Formula & Space group & Case & Method & Remark & Net moment [μB per atom] & experiment \\
\hline
RuCoNi$_2$PtAl$_5$ & Amm2 & - & GGA-PBE & - & 0.11 & - \\
YNi5 & P6/mmm & - & DFT-LDA & - & 0.05 & - \\
Ba2LaRuO6 & R-3 & - & DFT-LDA & - & 0.29 & - \\
RhCo$_3$ & P$\bar{6}$m2 & - & LAK & - & 1.55 & - \\
EuO & Fm-3m & (110) surface, 3.5 Å film & r²SCAN & - & 3.50 & - \\
vanadium(IV) oxide(R) & - & (001) slab, 5.7 Å thick layer & rev-vdW-DF2 & - & 0.34 & - \\
moly disilicide & - & (100) slab, ca. 8 Å thick, outermost molybdenum exchanged for vanadium & GGA-PBE & - & 0.18 & - \\
VSnSe$_4$ & P2/m & atomically thin sheet, 2-layer-thick film & r2SCAN+D3(BJ) & - & 0.18 & - \\
FeCoNi$_2$ & Pmmm & (110) slab, 8.0 Å thick layer & GGA-PBEsol & - & 1.43 & - \\
V$_2$ClF$_2$Br$_3$ & - & atomically thin sheet & r2SCAN+rVV10 & - & 0.50 & - \\
CoCuAl$_2$ & - & (110) slab, ca. 10 Å thick & r²SCAN & - & 0.15 & - \\
Ni & Fm-3m & - & DFT-LDA & - & 0.61 & saturation moment per atom 0.6 μB (fcc) \\
CoCu & C2/m & (100) slab, 16.5 Å thick layer & GGA-PBE & - & 0.81 & - \\
CuRu$_3$ & Pm$\bar{3}$m & (111) slab, 4.3 Å thick layer & GGA-PBE & - & 0.30 & - \\
L21 VMn$_2$Al & - & (110) slab, 8.2 Å thick layer & DFT-LDA & doubtful & 0.71 & - \\
FeCoPt$_2$ & Pmmm & (110) slab, 8.7 Å thick layer & BLYP & - & 1.39 & - \\